Simulation summary

Task: estimate the GGA-PBEsol result for SnS-type PbGeSe2 monolayer, GeSe side up and PbSe side down (after relaxation of an initially polar structure) (remark: not checked against measurements).
Answer: effective charge of a metal atom over its polar displacement 4.8 e